Simulation summary

DFT-PBEsol predicts that BaCa2Au2 (Cmc21) has an average DOS within approximately ±0.4 eV of the Fermi level of 0.731 states/eV per atom.

rev-vdW-DF2 gives Mo3Al2C (P4132) an average DOS within approximately ±0.4 eV of the Fermi level of 0.678 states/eV per atom.

DFT-r2SCAN predicts that a platinum-for-rhodium substitution ($\mathrm{Pt_{Rh}}$) in Sr$_{5}$RhAg$_{2}$ (No. 2) (substituted fraction x = 1/4) has an average DOS within approximately ±0.4 eV of the Fermi level of 0.592 states/eV per atom.

r²SCAN+SOC gives a neutral tin-on-lanthanum antisite defect ($\mathrm{Sn_{La}}$) in LaSnSe (No. 129) (periodic cell with 24 atoms) an average DOS within approximately ±0.4 eV of the Fermi level of 0.423 states/eV per atom.